Calculated properties

r2SCAN predicts that Ti4Os5Ge [P21/m] (face: (3 0 -1)) has an E_surf of the energetically most favourable (301̄) termination of 1.93 J/m² and a WF of the (301̄) termination with the lowest surface energy of 4.92 eV.